Computed values

| Formula | System | Functional | Remark | E_seg relative to the most stable site in bulk Mo (negative if bound) [eV] |
|---|---|---|---|---|
| interstitial F impurity at the asymmetric Σ75 grain boundary (3 -4 0)/(2 -11 10) of bcc Mo, misorientation angle 52.2° | number 2 of 129 candidate sites, most stable first, ranked by a machine-learned force field, solute areal density 0.67 nm⁻² | r²SCAN | not checked against measurements | -3.13 |